Calculated properties

- MgO (Fm-3m), vacancy of O, in its lowest form at each charge: DD-r2SCAN (remark: the supercell may bias an open shell's anisotropy; not checked against measurements) principal value of the isotropic elastic dipole tensor, P, for q = +1 and E_F = E_VBM (positive = expansive) 2.7 eV
- Mo (Im-3m), P_Mo defect: DFT (PBEsol) (remark: this method missed its lab check) isotropic elastic dipole (positive for lattice expansion) -7.8 eV
- diamond cubic Si (Fd-3m), Re_i defect, ground-state structure at each charge state q: DFT (r2SCAN) principal value of the isotropic elastic dipole tensor, P, for q = +1 and E_F = E_VBM (positive = expansive) 1.1 eV
- zinc-blende GaAs (F-43m), O_i defect, ground-state structure at each charge state q: hybrid DFT (HSE06) principal value of the isotropic elastic dipole tensor, P, for q = -2 and E_F = E_VBM (positive = expansive) 3.5 eV
- c-BN, Be_B defect, ground-state structure at each charge state q: DFT (r2SCAN) (remark: not checked against measurements) principal value of the isotropic elastic dipole tensor, P, for q = -1 and E_F = E_VBM (positive = expansive) 6.6 eV
- β-NiAl, Ga_Ni defect: RPBE (remark: not checked against measurements) isotropic elastic dipole (positive for lattice expansion) 6.7 eV
- CaF2-type NiSi2, C_Si defect: DFT (PBEsol) (remark: not checked against measurements) isotropic elastic dipole (positive for lattice expansion) -7.9 eV
- cubic ZnS, Ge_Zn defect, ground-state structure at each charge state q: hybrid DFT (HSE06) (remark: not checked against measurements) principal value of the isotropic elastic dipole tensor, P, for q = +2 and E_F = E_VBM (positive = expansive) 4.8 eV
- face-centered cubic Ir, Cr_Ir defect: RPBE (remark: the same calculation in PBEsol missed its lab check) isotropic elastic dipole (positive for lattice expansion) -4.5 eV
- W (Im-3m), Ti on W's site: DFT (r2SCAN) (remark: the same calculation in PBEsol missed its lab check) isotropic elastic dipole (positive for lattice expansion) -1.1 eV
- B2 RuAl (Pm-3m), Al on Ru's site: DFT (r2SCAN) (remark: not checked against measurements) isotropic elastic dipole (positive for lattice expansion) 4.3 eV
- Ge-I, Si_Ge defect, ground-state structure at each charge state q: hybrid DFT (HSE06) triply degenerate eigenvalue of the elastic dipole tensor (q = 0, > 0 for dilatation of the crystal) -1.6 eV
- Rh (Fm-3m), Au_Rh defect: RPBE (remark: the same calculation in PBEsol missed its lab check) isotropic elastic dipole (positive for lattice expansion) 5.8 eV
- Nb (Im-3m), Ge_Nb defect: DFT (r2SCAN) (remark: the same calculation in PBEsol missed its lab check) isotropic elastic dipole (positive for lattice expansion) -4.2 eV
- 3C-SiC, Cr_i defect, in the most stable geometry along its diffusion pathway: hybrid DFT (HSE06) (remark: not checked against measurements) principal value of the isotropic elastic dipole tensor, P, for q = +1 and E_F = E_VBM (positive = expansive) 18.3 eV
- zinc-blende InP, Sn_i defect, in the most stable geometry along its diffusion pathway: DFT (r2SCAN) (remark: a rival form or path lies close; this method missed its lab check) principal value of the isotropic elastic dipole tensor, P, for q = +2 and E_F = E_VBM (positive = expansive) 15.4 eV